Simulation summary

| compound | case | functional | remark | result |
|---|---|---|---|---|
| wz-GaN with a cation-site Sc concentration of 41.7% | (0001) film, -2% biaxial strain, Ga28Sc20N48 SQS cell, homogeneous polarization switching via the h-BN-like structure | DFT (LDA) | - | switched charge density along c divided by two (P_s) 124.6 μC/cm2 |
| wz-Al0.67Sc0.33N with a cation-site Gd concentration of 2.08% | stress-free, one Al31Sc16GdN48 SQS, homogeneous ferroelectric reversal along the path through the layered-hexagonal nonpolar reference | DFT-r2SCAN | - | switched charge density along c divided by two (P_s) 109.8 μC/cm2 |
| wz-GaN with a cation-site Gd concentration of 16.7% | (0001) film, +3% biaxial strain, Ga40Gd8N48 SQS cell, homogeneous polarization switching via the h-BN-like structure | r²SCAN+rVV10 | - | switched charge density along c divided by two (P_s) 108.0 μC/cm2; mean anion–cation relative displacement 1.112 Å; mean effective charge of an anion over its switching displacement -3.10 e |
| wurtzite GaN with Gd on 8.33% of the cation sites | (0001) film at 0% biaxial strain, one quasi-random Ga44Gd4N48 cell, uniform polarization reversal through the layered hexagonal structure | r²SCAN+rVV10 | - | switched charge density along c divided by two (P_s) 127.2 μC/cm2; mean anion–cation relative displacement 1.261 Å; mean effective charge of an anion over its switching displacement -2.98 e |
| wz-AlN with a cation-site B concentration of 8.33% | (0001) film, -1% biaxial strain, Al44B4N48 SQS cell, homogeneous polarization switching via the h-BN-like structure | DFT (LDA) | - | switched charge density along c divided by two (P_s) 145.0 μC/cm2 |
| w-GaN:Sc with Sc at 16.7% of cation sites, filling adjacent (0001) cation layers successively | zero stress, Ga40Sc8N48 supercell, homogeneous polarization switching via the layered hexagonal phase | r²SCAN+rVV10 | - | switched charge density along c divided by two (P_s) 127.6 μC/cm2; mean anion–cation relative displacement 1.273 Å; mean effective charge of an anion over its switching displacement -2.95 e |
| oxygen-doped wurtzite Al0.67Sc0.33N (6.25% of the anion sites) with 2.08% compensating cation vacancies | stress-free, one Al31Sc16N45O3 SQS, homogeneous ferroelectric reversal along the path through the layered-hexagonal nonpolar reference | DFT-PBEsol | - | switched charge density along c divided by two (P_s) 104.7 μC/cm2 |
| wz-Al0.75Sc0.25N with a cation-site Ga concentration of 16.7% | stress-free, one Al28Sc12Ga8N48 SQS, homogeneous ferroelectric reversal along the path through the layered-hexagonal nonpolar reference | r²SCAN+rVV10 | - | switched charge density along c divided by two (P_s) 119.1 μC/cm2; mean anion–cation relative displacement 1.130 Å; mean effective charge of an anion over its switching displacement -3.00 e |
| w-AlN:Sc with Sc at 33.3% of cation sites, filling adjacent (0001) cation layers successively | zero stress, Al32Sc16N48 supercell, homogeneous polarization switching via the layered hexagonal phase | DFT (LDA) | - | switched charge density along c divided by two (P_s) 119.3 μC/cm2 |
| wz-AlN with a cation-site B concentration of 16.7% | (0001) film, +2% biaxial strain, Al40B8N48 SQS cell, homogeneous polarization switching via the h-BN-like structure | DFT-r2SCAN | - | switched charge density along c divided by two (P_s) 134.7 μC/cm2 |
| wz-GaN with a cation-site B concentration of 16.7% | (0001) film, -1% biaxial strain, Ga40B8N48 SQS cell, homogeneous polarization switching via the h-BN-like structure | r²SCAN+rVV10 | - | switched charge density along c divided by two (P_s) 145.7 μC/cm2; mean anion–cation relative displacement 1.258 Å; mean effective charge of an anion over its switching displacement -2.93 e |
| wz-GaN with a cation-site B concentration of 12.5% | stress-free, one Ga42B6N48 SQS, homogeneous ferroelectric reversal along the path through the layered-hexagonal nonpolar reference | DFT-PBEsol | - | switched charge density along c divided by two (P_s) 140.7 μC/cm2 |
| wurtzite AlN with Gd on 16.7% of the cation sites | (0001) film at +3% biaxial strain, one quasi-random Al40Gd8N48 cell, uniform polarization reversal through the layered hexagonal structure | r²SCAN+rVV10 | - | switched charge density along c divided by two (P_s) 106.6 μC/cm2; mean anion–cation relative displacement 1.038 Å; mean effective charge of an anion over its switching displacement -3.06 e |
| wz-Al0.75Sc0.25N with a cation-site Ga concentration of 25% | stress-free, one Al24Sc12Ga12N48 SQS, homogeneous ferroelectric reversal along the path through the layered-hexagonal nonpolar reference | DFT-PBEsol | - | switched charge density along c divided by two (P_s) 119.3 μC/cm2 |
| wz-Al0.75Sc0.25N with a cation-site B concentration of 8.33% | (0001) film, -3% biaxial strain, Al32Sc12B4N48 SQS cell, homogeneous polarization switching via the h-BN-like structure | DFT (LDA) | - | switched charge density along c divided by two (P_s) 138.1 μC/cm2 |
| wz-AlN with a cation-site Sc concentration of 41.7% | (0001) film, -3% biaxial strain, Al28Sc20N48 SQS cell, homogeneous polarization switching via the h-BN-like structure | DFT-r2SCAN | - | switched charge density along c divided by two (P_s) 124.1 μC/cm2 |
| polar orthorhombic (Pca21) Hf0.5Zr0.5O2 | (111) film at +3% biaxial strain, one quasi-random Hf16Zr16O64 cell, uniform polarization reversal with the polar and spacer layers swapping roles | DFT (LDA) | not checked against measurements | switched charge density along c divided by two (P_s) 48.2 μC/cm2 |
| wurtzite AlN with Sc on 50% of the cation sites | stress-free, one quasi-random Al24Sc24N48 cell, uniform polarization reversal through the layered hexagonal structure | DFT-r2SCAN | - | switched charge density along c divided by two (P_s) 85.9 μC/cm2 |
| wz-AlN with a cation-site Sc concentration of 41.7% | stress-free, one Al28Sc20N48 SQS, homogeneous ferroelectric reversal along the path through the layered-hexagonal nonpolar reference | r²SCAN+rVV10 | - | switched charge density along c divided by two (P_s) 102.5 μC/cm2; mean anion–cation relative displacement 0.990 Å; mean effective charge of an anion over its switching displacement -3.05 e |
| noncentrosymmetric orthorhombic Pca2₁ polymorph of Hf0.75Zr0.25O2 | no applied stress, Hf24Zr8O64 quasirandom supercell (one configuration), homogeneous reversal via polar-spacer layer interchange | r²SCAN+rVV10 | not checked against measurements | switched charge density along c divided by two (P_s) 53.8 μC/cm2 |
| wz-GaN with a cation-site Y concentration of 33.3% | (0001) film, -2% biaxial strain, Ga32Y16N48 SQS cell, homogeneous polarization switching via the h-BN-like structure | DFT-r2SCAN | - | switched charge density along c divided by two (P_s) 116.5 μC/cm2 |
| wurtzite GaN with B on 25% of the cation sites | stress-free, one quasi-random Ga36B12N48 cell, uniform polarization reversal through the layered hexagonal structure | DFT-PBEsol | - | switched charge density along c divided by two (P_s) 144.8 μC/cm2 |
| wurtzite-type Al0.75Sc0.25N doped with magnesium on 2.08% of the cation sites and oxygen on 2.08% of the anion sites | stress-free, one Al35Sc12MgN47O SQS, homogeneous ferroelectric reversal along the path through the layered-hexagonal nonpolar reference | r²SCAN+rVV10 | - | switched charge density along c divided by two (P_s) 116.3 μC/cm2; mean anion–cation relative displacement 1.098 Å; mean effective charge of an anion over its switching displacement -2.97 e |
| wurtzite GaN with Sc on 50% of the cation sites, with the dopants confined to every second basal plane | stress-free, Ga24Sc24N48 cell, uniform polarization reversal through the layered hexagonal structure | DFT-PBEsol | - | switched charge density along c divided by two (P_s) 107.1 μC/cm2 |